a-InGaZnO₄ obtained at a quenching rate of 270 K ps⁻¹, Ga atom (bonded to 4 O; 3.02 Å from the defect) at interstitial H (charge +1; as a hydroxyl; nearest metals Zn at 2.5 Å, In at 2.8 Å, In at 2.8 Å, Ga at 3.0 Å and In at 3.1 Å); HSE06 on r2SCAN geometries (remark: such values missed their lab check; a learned potential made the glass); quadrupole interaction constant C_Q of the ⁷¹Ga nucleus -14.9 MHz
amorphous Ga2O3, Ga atom (bonded to 6 O at 1.93 to 2.22 Å), defect-free, quenched sample 3; HSE06 on r2SCAN geometries (remark: such values missed their lab check; a learned potential made the glass); quadrupole interaction constant C_Q of the ⁷¹Ga nucleus -16.8 MHz
amorphous Ga-Zn-O with Ga:Zn = 1:2, Ga atom (bonded to 5 O; 3.76 Å from the defect) at interstitial H (charge +1; as a hydroxyl; nearest metals Zn at 2.5 Å, Zn at 2.5 Å, Zn at 2.7 Å, Zn at 2.9 Å and Zn at 3.2 Å); HSE06 on r2SCAN geometries (remark: such values missed their lab check; a learned potential made the glass; includes a lasting rearrangement of the glass); quadrupole interaction constant C_Q of the ⁷¹Ga nucleus -11.1 MHz
amorphous In-Ga-Zn oxide (In:Ga:Zn = 1:3:2), Ga atom (bonded to 5 O; 3.54 Å from the defect) at interstitial H (charge -1; as H on metal; nearest metals Zn at 1.6 Å, Ga at 1.8 Å, Zn at 2.8 Å, Zn at 2.9 Å and Ga at 2.9 Å); LAK on r2SCAN geometries (remark: such values missed their lab check; a learned potential made the glass; usually not the lowest form at this charge; the sign means little, as η is near 1); quadrupole interaction constant C_Q of the ⁷¹Ga nucleus -20.7 MHz